According to binary-encounter-Bethe (BEB) theory on Hartree-Fock orbitals with an ωB97M-V threshold, gaseous SeHCl (name: chlorohydridoselenium) (remark: not checked against measurements) has a total ionisation cross section σ_ion for 10 eV electrons of 0.0926 Å², a total ionisation cross section σ_ion for 12 eV electrons of 0.499 Å², a total ionisation cross section σ_ion for 15 eV electrons of 1.47 Å², a total ionisation cross section σ_ion for 20 eV electrons of 3.44 Å², a total ionisation cross section σ_ion for 30 eV electrons of 5.82 Å² and a total ionisation cross section σ_ion for 50 eV electrons of 7.52 Å².
At the HSE06 ΔSCF on r²SCAN+rVV10 geometries level, a C atom (in a molecule with no bond to the surface; bonded to 3 H and Hf; C-Hf 2.24 Å) of intact adsorbed HfCp2Me2 on amorphous SiO2 with 4.1 OH per nm² (coverage 0.69 per nm²) (remark: not checked against measurements; one small patch, and a learned potential made the glass; the surface is metastable, as it has a lower form) shows a core-level C 1s binding-energy shift (relative to C bonded to 3 H and Hf in gaseous HfCp2Me2) of -0.48 eV.
According to DFT (PBEsol), N replacing O in the TaN(001) / a-HfO₂ / TaN(001) stack with 4.8 O atoms per nm² in excess (site coordinated to 2 Hf and 1 Ta, 2.1 Å from the electrode's surface plane at interface 1, 8.0×10¹³ cm⁻²) (remark: one site in one model; includes a wider rearrangement of the stack; only its sign was checked against measurements) has a shift in electron barrier height (positive if the EWF increases) of 0.05 eV.
At the PBE0-D3(BJ)//ωB97X-D3(BJ) level, the gas-phase dissociative electron attachment e⁻ + Zr(OMe)4(CO) → Zr(OMe)3(CO) + OCH3⁻ (remark: not checked against measurements) shows a thermochemical threshold at 0 K of 2.64 eV.
At the r²SCAN with HSE06 band edges level, a substitutional Mo impurity at the Ti site (MoTi) in rutile (titania) shows a most positive stable charge of 2 e and a q_min (lowest stable charge state) of -1 e.
At the harmonic transition-state theory on r²SCAN+rVV10//rev-vdW-DF2 level, the reaction Sc(C2H5)Cp2* + H* → ScCp2* + C2H6* on Al/Sc-terminated Al3Sc(111) (remark: the same calculation in rev-vdW-DF2 missed its lab check on barriers) shows a log10 k_fwd (s⁻¹ per site, unit coverages) at 200 °C of 2.0, a log10 k_fwd (s⁻¹ per site, unit coverages) at 300 °C of 4.0, a log10 k_fwd (s⁻¹ per site, unit coverages) at 400 °C of 5.4 and a base-10 logarithm of the per-site reverse rate constant in s⁻¹ at 300 °C and unit coverages of -2.0.
At the r2SCAN meta-GGA level, an interstitial O2 molecule in amorphous In-Ga oxide (In:Ga = 3:1) (charge 0, as a triplet O2 molecule, with O bonded to no metal, and O bonded to no metal) (remark: a learned potential made the glass) shows an internuclear separation of the bonded O–O pair of 1.213 angstrom, a harmonic frequency of the defect's highest localized mode with the host clamped of 1534 cm^-1 and an average Bader effective charge of the O in question of -0.07 e.
At the r2SCAN meta-GGA level, carbon (C) (space group Fd3̄m) (under uniaxial compression along [110], all other stress components relaxed) shows a compressive true stress σ_true at 22.8% compressive strain of 489.6 GPa, a compressive true stress σ_true at 24% compressive strain of 478.4 GPa, a compressive true stress σ_true at 24.5% compressive strain of 472.9 GPa, a compressive true stress σ_true at 25% compressive strain of 436.8 GPa and a compressive true stress σ_true at 26% compressive strain of 274.4 GPa.